When the reaction HBr(g) → HBr(surface, split or whole) on initially bare α-MoO3(010), after adsorbing 10.8 HBr per nm² (1.29 nm² cell) is calculated with RPBE//r2SCAN+rVV10 (remark: not checked against measurements; a rebuilt layer, which a real surface needn't reach; the slab may be too thin), the average ΔE of reaction over the coverage range from zero to the present coverage is -0.01 eV and the mean ΔE_rxn from 7.0 nm⁻² up to this coverage is 0.15 eV.